Within DFT-PBEsol, a neutral H interstitial defect (H_{i}) in tetragonal Na4BaS2Br2 (P4/mmm, no. 123) (36-atom simulation cell) is found to have a calculated widest gap near the Fermi level of 2.016 eV and a calculated gap between filled and empty levels of 0.000 eV. Within DFT-PBE, the neutral As vacancy (V_{As}) in triclinic In2Al2P3As (P1, no. 1) (biaxially strained by +0.5% in the (001) plane (ordered-cell indices), supercell of 32 atoms) is found to have a calculated widest gap near the Fermi level of 1.020 eV.